DFT results

formula & space group & case & method & remark & result \\
\hline
ZrC & No. 225 & point defect Cu(Zr) & PBEsol on r2SCAN geometries & not checked against measurements & defect formation energy of dissolved Cu, chemical potentials fixed by bulk Cu and bulk Zr 7.17 eV \\
diamond (C) & - & point defect Hg(C), N↑ − N↓ equivalent to 3 μB at q = +1 and 2 μB at q = 0 & DD-r2SCAN & the spin is unsure; such values missed their lab check & full width at half maximum of the emission band at 0 K for electron capture at charge +1 0.18 eV; full width at half maximum of the emission band at 0 K for hole capture at charge 0 0.18 eV \\
gas-phase reaction GaH2(tBu) → GaH3 + Me2C=CH2 & - & - & transition-state theory on PBE0-D3(BJ) & not checked against measurements & decadic logarithm of k∞ in s⁻¹ at a temperature of 200 °C -2.5; decadic logarithm of k∞ in s⁻¹ at a temperature of 300 °C 0.1; decadic logarithm of k∞ in s⁻¹ at a temperature of 400 °C 1.9 \\
β-Si3N4(0001) with 6.0 NH2 and 6.0 NH per nm² & - & etch step (*N)SnF3 + HCl(g) → *NH + SnClF3(g) (HCl breaking the last Sn-N back bond; once the site has reacted with 2 HF; Sn in place of the reacting Si atom; the site also has a dative bond to *NH; the site also has a dative bond to *NH2), 1.50 nm² cell & RPBE//r2SCAN+rVV10 & not checked against measurements & E_ads of the reactant (negative if bound) -0.23 eV; net energy change from isolated reactants to isolated products -0.71 eV; energy change on forming the adsorbed products from the separated reactants -1.16 eV; desorption energy E_des of the volatile product 0.45 eV \\
AlN & No. 186 & ordered alloy with As on 1 of 8 N sites, B4 parent lattice, cell formula Al8N7As, cell symmetry P3m1, total charge 0 & PBEsol & - & average lattice parameter a referred to the host unit cell 3.227 angstrom; average lattice parameter c referred to the host unit cell 5.155 angstrom \\
gaseous Ni(dmamp) & - & name: (1-dimethylamino-2-methyl-2-propoxo)nickel & PBE0-D3(BJ)//ωB97X-D3(BJ) & not checked against measurements; a ground state's spin is unsure & EA (adiabatic) 0.38 eV; VDE of the anion 0.54 eV \\
*CH2CN → *CHCN + *H over Mo(110) & - & - & harmonic transition-state theory on r2SCAN+rVV10//rev-vdW-DF2 & the same calculation in rev-vdW-DF2 missed its lab check on barriers & log10 kf(200 °C) in s⁻¹ 7.5; log10 kf(300 °C) in s⁻¹ 8.5; log10 kf(400 °C) in s⁻¹ 9.2; common logarithm of the rate constant of the back reaction in s⁻¹ per site, at 300 °C and unit coverages 4.2 \\
TiSi2 & No. 70 & randomly placed Si vacancies, Si-site fraction 18%, overall site fraction 11.9/100, no phonons, direction-averaged & LDA + Kubo-Greenwood on PBEsol geometries & not checked against measurements; the lattice partly rebuilt itself on relaxing; a cell changed shape, which a film might not allow; not fully relaxed & electrical resistivity in the T → 0 limit 154 μΩ·cm; ratio of residual resistivity ρ0 to defect content 13 μΩ cm per % of sites \\
aqueous [Ni(NO2)(H2O)4]⁺ & - & distorted octahedral, triplet, ligand bound by 2 O; ligand, in any protonation state: nitrite & B3LYP-D4/C-PCM with no outer waters & - & highest harmonic vibrational frequency 3822 cm-1 \\
wurtzite GaN & - & (B(Ga) + Va(Ga)) complex, spin magnetic moments of 3 and 2 μB in charge states 0 and -1, respectively, metastable in charge state -1 & r2SCAN & the spin is unsure; this method missed its lab check & (0/-) level relative to the valence band maximum 1.00 eV; (0/-) level's depth below the conduction band minimum 1.36 eV \\
gas-phase DEA reaction SiH2Cl + e⁻ → SiH2⁻ + Cl & - & - & B2GP-PLYP-D3(BJ)//ωB97X-D3(BJ) & not checked against measurements & 0 K thermochemical threshold energy 2.69 eV \\
hydroxylated monoclinic HfO2(001), with 7.6 bridging OH per nm² & - & reaction O-H* + AlMe3 → O-AlMe2* + CH4 (first ligand exchange), 1.06 nm² cell & r2SCAN+rVV10 & - & computed initial band gap Eg of the thin slab with its surface states 4.80 eV; computed HOMO–LUMO gap of the thin slab after reaction (including surface states, any gaseous by-product removed) 3.17 eV \\
α-Al2O3 & - & (C(Al) + N(O)) complex, charge +1, spin 1/2, about C1 symmetry, nucleus: O with 4 Al at 1.83 to 1.97 Å, 2.66 Å from the atom with the most spin & HSE06 & this charge is never the stable one & ¹⁷O principal hyperfine coupling constant (smallest in magnitude) -1.37 MHz; principal component of A(¹⁷O) with the second-largest magnitude -1.39 MHz; largest-magnitude principal value of the ¹⁷O hyperfine tensor -16.8 MHz; core contribution to the ¹⁷O Fermi contact term 4.00 MHz \\
niobium–silver neutral-atom pair in isolation & - & lowest electronic state found, relative to the separated-atom limit & scalar-relativistic MP2 & not checked against measurements & potential energy of interaction with the atoms 0.45 Å apart 3810.5 eV; potential energy of interaction with the atoms 0.5 Å apart 2786.9 eV; potential energy of interaction with the atoms 0.6 Å apart 1596.7 eV; potential energy of interaction with the atoms 0.7 Å apart 947.2 eV; potential energy of interaction with the atoms 0.8 Å apart 556.2 eV; potential energy of interaction with the atoms 0.9 Å apart 330.9 eV \\
amorphous InGaZnO4 surface bearing 6.9 OH groups per nm² & - & reaction O-H* + Hf(NMe2)4 → O-Hf(NMe2)3* + HNMe2 (Hf(NMe2)4 = tetrakis(dimethylamido)hafnium) at a full inhibitor layer of butanethiol (bound by BuSH + OH* → C4H9S* + H2O; 5.2 per nm²), less one molecule per cell,, at a gas pressure of 10 Pa, in a 1.16 nm² simulation cell & transition-state theory on optB88-vdW//r2SCAN+rVV10 & not checked against measurements; a surface atom is drawn up, over an unknown barrier; an unconfirmed saddle; one patch of a glass that a learned potential made; the slab has a lower form; with estimated vibrations & log10(r_net / s⁻¹) per site at 150 °C, competing reactions neglected -12.2; log10(r_net / s⁻¹) per site at 250 °C, competing reactions neglected -10.9; log10(r_net / s⁻¹) per site at 350 °C, competing reactions neglected -10.0 \\
amorphous Ta2O5 surface bearing 4.7 OH groups per nm² & - & reaction [C2H5O]* + HfCl4 → Cl* + [C2H5O]HfCl3 at a full inhibitor layer of ethanol (bound by EtOH + OH* → C2H5O* + H2O; 4.7 per nm²), at a gas pressure of 10 Pa, in a 1.27 nm² simulation cell & transition-state theory on optB88-vdW//r2SCAN+rVV10 & not checked against measurements; in the adsorbed product the ligand only bridges to the surface; one patch of a glass that a learned potential made; the slab has a lower form; with estimated vibrations & Arrhenius activation energy for product desorption into the gas phase at 250 °C 1.33 eV; base-10 logarithm of the product desorption rate constant in s⁻¹ at 250 °C 6.5 \\
a free-standing (110) film of 6 cation layers cut from tetragonal (P42/nmc) Hf0.5Zr0.5O2 & - & indexed on a 3.6 × 3.6 × 5.2 Å cell, Hf and Zr in alternate planes, with 1 × (O added as a peroxide) on each face per 26 Å² cell & r2SCAN+rVV10 & not checked against measurements; it may have no barrier to the lower form; only metastable & surface energy γ (mean of both faces, relative to the crystal and free O2 at 0 K) 2.04 J m-2; energy measured from the monoclinic (P21/c) bulk and a reservoir of free O2 at 0 K 650.9 meV per cation; reaction energy per O added to the bare film as a peroxide from O2 (negative if favourable) -0.253 eV; relative energy (vs. this slab's lowest-energy structure found) 99 meV per cation; absolute value of the vacuum-level discontinuity across the film 0.08 eV; ΔIP vs. bare film (bulk VBM reference, mean of both surfaces) -0.21 eV \\
4H-SiC & P63mc & Re on Si's site, on the quasi-cubic site of Si, net spin 1 μB at charge +2 and 2 μB at charge +1 & HSE06 & such barriers missed their lab check, and real ones can be far lower & ΔEb for hole capture, q = +1 (classical, from potential energy curves along the configuration coordinate) 0.01 eV; Marcus-theory energy barrier to hole capture, initial charge +1 0.01 eV \\
amorphous SiO2 surface bearing 4.1 OH groups per nm² & - & bis(acetylacetonato)dicarbonylruthenium adsorbed on a full inhibitor layer of (dimethylamino)trimethylsilane (bound by SiMe3(NMe2) + H* → SiC3H9* + C2H7N; 2.8 per nm²), 1.45 nm² surface unit cell & r2SCAN+rVV10 & one patch of a glass that a learned potential made; the slab has a lower form & minimum interatomic distance between O of the adsorbed molecule and H of the inhibitor layer 2.37 angstrom; precursor Ru height above the top non-hydrogen atom of the undisturbed layer 2.7 angstrom; net molecular charge in the adsorbed state (Bader partitioning) 0.01 e \\
gas-phase reaction Ni(CH2CHCH2)Cp → NiHCp + CH2CCH2 & - & - & transition-state theory on PBE0-D3(BJ) with Lindemann falloff & the same calculation in ωB97M-V missed its lab check on main-group rates; the saddle lies below the separated products; a bond opens before this saddle, over an unknown barrier; the products need a change of spin & upper bound on the rate constant as log10(k/s⁻¹), 300 °C, 100 Pa N2 -3.6 \\
amorphous multicomponent oxide with In, Ga and Zn cations in a mole ratio of 2:2:1 & - & In atom (bonded to 6 O; 3.43 Å from the defect) at interstitial H (charge -1; as H on metal; nearest metals In at 1.8 Å, In at 1.9 Å, Ga at 2.7 Å, Ga at 3.2 Å and In at 3.4 Å) & r2SCAN & such values missed their lab check, which had only other elements; a learned potential made the glass; usually not the lowest form at this charge & C_Q(¹¹⁵In) -57 MHz; quadrupolar asymmetry parameter ηQ 0.73 \\
beryllium–zirconium neutral-atom pair in isolation & - & lowest electronic state found, relative to the separated-atom limit & scalar-relativistic LDA & not checked against measurements & potential energy of interaction with the atoms 1.4 Å apart 4.411 eV; potential energy of interaction with the atoms 1.5 Å apart 2.711 eV; potential energy of interaction with the atoms 1.6 Å apart 1.494 eV; potential energy of interaction with the atoms 1.8 Å apart -0.033 eV; potential energy of interaction with the atoms 2 Å apart -0.975 eV; potential energy of interaction with the atoms 2.2 Å apart -1.470 eV \\
elementary step *AlH(Me-amd) → *AlH + *Me-amd on the Al/Ir termination of IrAl(110) & - & Me-amd: N,N'-dimethylacetamidinate & harmonic transition-state theory on r2SCAN+rVV10//rev-vdW-DF2 & the same calculation in rev-vdW-DF2 missed its lab check on barriers & common logarithm of the rate constant of the back reaction in s⁻¹ per site, at 300 °C and unit coverages 9.8 \\
breaking of the Ge-Si bond in a cluster model of SiGe, Ge(SiH3)(OH)2-SiH3, on reaction with NH2O⁻ in the aqueous phase & - & with 3 extra explicit water molecules and 1 M etchant, via an associative route & ωB97M-V/C-PCM//B3LYP-D4 & this method missed its lab check & ΔG of the product complex vs. separated reactants (25 °C) -27.0 kJ mol⁻¹ \\
*CH2C(C)CH → *CH2C(C)C + *H over Ru(10-15) & - & - & optB88-vdW//rev-vdW-DF2 & not checked against measurements & reaction energy with each species adsorbed separately -0.01 eV \\
antipolar Pbca-Hf0.5Zr0.5O2 with 6.25% of the host cations replaced by gadolinium and 1.56% of the oxygen sites left vacant to compensate & - & +1% biaxial strain relative to the polar phase's (001) plane, lowest-energy orientation for this phase, one Hf15Zr15Gd2O63 SQS cell & HSE06 on r2SCAN+rVV10 geometries & not checked against measurements & energy above the polar Pca2_1 film -6.6 meV per formula unit \\
gas-phase ion-pair formation e⁻ + Si(OtBu) → Si⁻ + OtBu⁺ (rearranged) + e⁻ & - & - & B2GP-PLYP-D3(BJ)//ωB97X-D3(BJ) & not checked against measurements & 0 K thermochemical threshold energy 9.20 eV \\
adsorbed Mo(CO)6 on unpassivated Si(100) with a p(2×2) buckled-dimer reconstruction & - & undissociated, 0.85 molecules/nm² & r2SCAN+rVV10 & at best metastable, as a reacted form is lower in r2SCAN+rVV10 & surface distortion energy 0.46 eV; deformation energy of the adsorbate 2.39 eV; adsorbate-surface interaction energy E_int at the adsorbed geometry -3.53 eV; nonlocal dispersion contribution to the adsorption energy -0.45 eV \\
the aqueous cleavage of the Si-O bond of Si(OSiH3)2(CH3)-OSiH3 (a cluster model of a low-k organosilicate) by HO2⁻ (keeping its O-O bond) & - & 3 further explicit waters, etchant at 1 mol/L, associative path & ωB97M-V/SMD//B3LYP-D4 & this method missed its lab check & Eel(reactant complex) − Eel(separated reactants) -31.3 kJ mol⁻¹; electronic energy of the first saddle point (Si–O bond formation) measured from the separated reactants -16.6 kJ mol⁻¹; ΔE_elec of the intermediate (adduct) vs. separated reactants -57.7 kJ mol⁻¹; electronic energy of the silicon–oxygen bond cleavage transition state (TS2) referenced to the infinitely separated reactants -10.3 kJ mol⁻¹; electronic energy of the exit-channel complex relative to the separated-reactant asymptote -46.1 kJ mol⁻¹ \\
H2 adsorbed on Mo/N-terminated β-Mo2N(001) & - & - & detailed balance with unit sticking on r2SCAN+rVV10//rev-vdW-DF2 & the same calculation in rev-vdW-DF2 missed its lab check on binding energies & log10 of the thermal desorption rate constant k_des in s⁻¹ at 200 °C 8.4; log10 of the thermal desorption rate constant k_des in s⁻¹ at 300 °C 9.5; log10 of the thermal desorption rate constant k_des in s⁻¹ at 400 °C 10.3 \\
m-ZrO2 & - & (O(i) + O(i)) complex, charge +1, spin 1/2, about C1 symmetry, nucleus: Zr with 8 O at 2.10 to 2.28 Å, 2.22 Å from the atom with the most spin & HSE06 & the isotropic part is numerically unsure by about 3 MHz; the isotropic part lacks core polarization & smallest-magnitude principal value of the ⁹¹Zr hyperfine tensor 7.76 MHz; A(⁹¹Zr) principal value (middle in magnitude) 8.44 MHz; ⁹¹Zr hyperfine interaction tensor eigenvalue of greatest magnitude 8.98 MHz \\
surface reaction Al(CH3)2* + TiBr4* → Al(CH3)2Br* + TiBr3* on the Al-terminated γ-TiAl(110) surface & - & - & optB88-vdW//rev-vdW-DF2 & the same calculation in rev-vdW-DF2 missed its lab check; a lower minimum lies just before the saddle & ΔE‡ from the separately adsorbed reactants 0.05 eV \\